MoP in P-6m2, dissolved Zn, rich limits set by the pure elements or spontaneous vacancies, ignoring other compounds
functional: PBEsol on r2SCAN geometries
remark: the same calculation in r2SCAN missed its lab check
Q (V_P mechanism, equilibrium, Mo-rich, from the most stable site): 3.63 eV
activation energy for P-vacancy-mediated diffusion at equilibrium under P-rich conditions, referenced to the most stable site: 5.99 eV